Within PET-OMat-S (machine-learned potential), TiRhCoGa [I-4m2] is found to have a cell volume per atom of 14 Å3/atom.
Within PBEsol, WTiO$_4$ [I4$_1$md, tetragonal] is found to have a cell volume per atom of 11 Å3/atom.